Calculated properties

G0W0@ωB97X-D3(BJ)//ωB97X-D3(BJ) gives gaseous Si(nPr)Cl2 (name: dichloro(propyl)silicon) (remark: not checked against measurements) a binding energy of occupied level 7, counted from the highest, with levels of like energy grouped of 12.6 eV, a binding energy of occupied level 8, counted from the highest, with levels of like energy grouped of 12.7 eV, a binding energy of occupied level 9, counted from the highest, with levels of like energy grouped of 13.1 eV, a binding energy of occupied level 10, counted from the highest, with levels of like energy grouped of 13.7 eV, a binding energy of occupied level 11, counted from the highest, with levels of like energy grouped of 14.2 eV and a binding energy of occupied level 12, counted from the highest, with levels of like energy grouped of 14.4 eV.
G0W0@ωB97X-D3(BJ)//ωB97X-D3(BJ) predicts that gaseous cyclohexene has a binding energy of occupied level 7, counted from the highest, with levels of like energy grouped of 14.1 eV, a binding energy of occupied level 8, counted from the highest, with levels of like energy grouped of 14.7 eV, a binding energy of occupied level 9, counted from the highest, with levels of like energy grouped of 15.4 eV, a binding energy of occupied level 10, counted from the highest, with levels of like energy grouped of 16.7 eV, a binding energy of occupied level 11, counted from the highest, with levels of like energy grouped of 17.3 eV and a binding energy of occupied level 12, counted from the highest, with levels of like energy grouped of 19.7 eV.
G0W0@ωB97X-D3(BJ)//ωB97X-D3(BJ) predicts that gaseous Fe(C4H6)(CO) (name: (butadiene)(carbonyl)iron) (remark: not checked against measurements; spin-contaminated) has a binding energy of occupied level 7, counted from the highest, with levels of like energy grouped of 9.6 eV, a binding energy of occupied level 8, counted from the highest, with levels of like energy grouped of 9.7 eV, a binding energy of occupied level 9, counted from the highest, with levels of like energy grouped of 10.3 eV, a binding energy of occupied level 10, counted from the highest, with levels of like energy grouped of 11.9 eV, a binding energy of occupied level 11, counted from the highest, with levels of like energy grouped of 12.1 eV and a binding energy of occupied level 12, counted from the highest, with levels of like energy grouped of 13.0 eV.
G0W0@ωB97X-D3(BJ)//ωB97X-D3(BJ) gives gaseous FeI(CO)2 (name: dicarbonyliodoiron) (remark: not checked against measurements) a binding energy of occupied level 7, counted from the highest, with levels of like energy grouped of 10.1 eV, a binding energy of occupied level 8, counted from the highest, with levels of like energy grouped of 10.4 eV, a binding energy of occupied level 9, counted from the highest, with levels of like energy grouped of 10.5 eV, a binding energy of occupied level 10, counted from the highest, with levels of like energy grouped of 10.9 eV, a binding energy of occupied level 11, counted from the highest, with levels of like energy grouped of 11.3 eV and a binding energy of occupied level 12, counted from the highest, with levels of like energy grouped of 11.6 eV.
G0W0@ωB97X-D3(BJ)//ωB97X-D3(BJ) predicts that gaseous InClBr (name: bromochloroindium) (remark: not checked against measurements) has a binding energy of occupied level 7, counted from the highest, with levels of like energy grouped of 14.6 eV, a binding energy of occupied level 8, counted from the highest, with levels of like energy grouped of 23.6 eV, a binding energy of occupied level 9, counted from the highest, with levels of like energy grouped of 24.0 eV, a binding energy of occupied level 10, counted from the highest, with levels of like energy grouped of 24.3 eV, a binding energy of occupied level 11, counted from the highest, with levels of like energy grouped of 25.7 eV and a binding energy of occupied level 12, counted from the highest, with levels of like energy grouped of 25.9 eV.
G0W0@ωB97X-D3(BJ)//ωB97X-D3(BJ) predicts that gaseous GaMe2(PH3) (name: dimethyl(phosphine)gallium) (remark: not checked against measurements) has a binding energy of occupied level 7, counted from the highest, with levels of like energy grouped of 13.5 eV, a binding energy of occupied level 8, counted from the highest, with levels of like energy grouped of 13.6 eV, a binding energy of occupied level 9, counted from the highest, with levels of like energy grouped of 14.0 eV, a binding energy of occupied level 10, counted from the highest, with levels of like energy grouped of 14.4 eV, a binding energy of occupied level 11, counted from the highest, with levels of like energy grouped of 14.7 eV and a binding energy of occupied level 12, counted from the highest, with levels of like energy grouped of 21.3 eV.
G0W0@ωB97X-D3(BJ)//ωB97X-D3(BJ) predicts that gaseous CF3 (name: trifluoromethyl radical) (remark: not checked against measurements) has a binding energy of occupied level 7, counted from the highest, with levels of like energy grouped of 21.2 eV, a binding energy of occupied level 8, counted from the highest, with levels of like energy grouped of 23.8 eV, a binding energy of occupied level 9, counted from the highest, with levels of like energy grouped of 24.4 eV and a binding energy of occupied level 10, counted from the highest, with levels of like energy grouped of 39.4 eV.
G0W0@ωB97X-D3(BJ)//ωB97X-D3(BJ) gives gaseous YCl3(CO) (name: carbonyltrichloroyttrium) (remark: not checked against measurements) a binding energy of occupied level 7, counted from the highest, with levels of like energy grouped of 21.5 eV, a binding energy of occupied level 8, counted from the highest, with levels of like energy grouped of 23.8 eV, a binding energy of occupied level 9, counted from the highest, with levels of like energy grouped of 24.1 eV, a binding energy of occupied level 10, counted from the highest, with levels of like energy grouped of 33.8 eV and a binding energy of occupied level 11, counted from the highest, with levels of like energy grouped of 37.6 eV.
G0W0@ωB97X-D3(BJ)//ωB97X-D3(BJ) predicts that gaseous HfF4(OMe2) (name: (dimethyl ether)tetrafluorohafnium) (remark: not checked against measurements) has a binding energy of occupied level 7, counted from the highest, with levels of like energy grouped of 15.5 eV, a binding energy of occupied level 8, counted from the highest, with levels of like energy grouped of 15.7 eV, a binding energy of occupied level 9, counted from the highest, with levels of like energy grouped of 15.7 eV, a binding energy of occupied level 10, counted from the highest, with levels of like energy grouped of 17.8 eV, a binding energy of occupied level 11, counted from the highest, with levels of like energy grouped of 17.8 eV and a binding energy of occupied level 12, counted from the highest, with levels of like energy grouped of 18.2 eV.
G0W0@ωB97X-D3(BJ)//ωB97X-D3(BJ) gives gaseous Zr(iPr)(OMe)3 (name: isopropyltrimethoxozirconium) (remark: not checked against measurements) a binding energy of occupied level 7, counted from the highest, with levels of like energy grouped of 13.2 eV, a binding energy of occupied level 8, counted from the highest, with levels of like energy grouped of 13.6 eV, a binding energy of occupied level 9, counted from the highest, with levels of like energy grouped of 14.4 eV, a binding energy of occupied level 10, counted from the highest, with levels of like energy grouped of 14.8 eV, a binding energy of occupied level 11, counted from the highest, with levels of like energy grouped of 15.0 eV and a binding energy of occupied level 12, counted from the highest, with levels of like energy grouped of 15.3 eV.
G0W0@ωB97X-D3(BJ)//ωB97X-D3(BJ) predicts that gaseous MoCp(allyl)(CO) (name: (allyl)(carbonyl)(cyclopentadienyl)molybdenum) (remark: not checked against measurements; a ground state's spin is unsure) has a binding energy of occupied level 7, counted from the highest, with levels of like energy grouped of 13.2 eV, a binding energy of occupied level 8, counted from the highest, with levels of like energy grouped of 13.3 eV, a binding energy of occupied level 9, counted from the highest, with levels of like energy grouped of 14.1 eV, a binding energy of occupied level 10, counted from the highest, with levels of like energy grouped of 14.1 eV, a binding energy of occupied level 11, counted from the highest, with levels of like energy grouped of 14.5 eV and a binding energy of occupied level 12, counted from the highest, with levels of like energy grouped of 14.6 eV.
G0W0@ωB97X-D3(BJ)//ωB97X-D3(BJ) predicts that gaseous La(OMe)3 (name: trimethoxolanthanum) (remark: not checked against measurements) has a binding energy of occupied level 7, counted from the highest, with levels of like energy grouped of 20.7 eV, a binding energy of occupied level 8, counted from the highest, with levels of like energy grouped of 21.1 eV, a binding energy of occupied level 9, counted from the highest, with levels of like energy grouped of 24.9 eV, a binding energy of occupied level 10, counted from the highest, with levels of like energy grouped of 25.4 eV and a binding energy of occupied level 11, counted from the highest, with levels of like energy grouped of 29.5 eV.
G0W0@ωB97X-D3(BJ)//ωB97X-D3(BJ) predicts that gaseous MnI3 (name: manganese triiodide) (remark: not checked against measurements; spin-contaminated) has a binding energy of occupied level 7, counted from the highest, with levels of like energy grouped of 10.2 eV, a binding energy of occupied level 8, counted from the highest, with levels of like energy grouped of 10.4 eV, a binding energy of occupied level 9, counted from the highest, with levels of like energy grouped of 10.6 eV, a binding energy of occupied level 10, counted from the highest, with levels of like energy grouped of 10.9 eV, a binding energy of occupied level 11, counted from the highest, with levels of like energy grouped of 11.0 eV and a binding energy of occupied level 12, counted from the highest, with levels of like energy grouped of 11.1 eV.
G0W0@ωB97X-D3(BJ)//ωB97X-D3(BJ) predicts that gaseous PMe2(NHMe) (name: dimethyl(methylamino)phosphine) has a binding energy of occupied level 7, counted from the highest, with levels of like energy grouped of 14.7 eV, a binding energy of occupied level 8, counted from the highest, with levels of like energy grouped of 14.9 eV, a binding energy of occupied level 9, counted from the highest, with levels of like energy grouped of 15.3 eV, a binding energy of occupied level 10, counted from the highest, with levels of like energy grouped of 16.2 eV and a binding energy of occupied level 11, counted from the highest, with levels of like energy grouped of 18.2 eV.
G0W0@ωB97X-D3(BJ)//ωB97X-D3(BJ) predicts that gaseous CuFCl (name: chlorofluorocopper) (remark: not checked against measurements) has a binding energy of occupied level 7, counted from the highest, with levels of like energy grouped of 15.8 eV, a binding energy of occupied level 8, counted from the highest, with levels of like energy grouped of 16.1 eV, a binding energy of occupied level 9, counted from the highest, with levels of like energy grouped of 16.7 eV, a binding energy of occupied level 10, counted from the highest, with levels of like energy grouped of 17.1 eV, a binding energy of occupied level 11, counted from the highest, with levels of like energy grouped of 18.0 eV and a binding energy of occupied level 12, counted from the highest, with levels of like energy grouped of 24.9 eV.
G0W0@ωB97X-D3(BJ)//ωB97X-D3(BJ) predicts that gaseous TaCl2(NH2) (name: amidodichlorotantalum) (remark: not checked against measurements; a ground state's spin is unsure; spin-contaminated) has a binding energy of occupied level 7, counted from the highest, with levels of like energy grouped of 17.3 eV, a binding energy of occupied level 8, counted from the highest, with levels of like energy grouped of 24.7 eV and a binding energy of occupied level 9, counted from the highest, with levels of like energy grouped of 26.7 eV.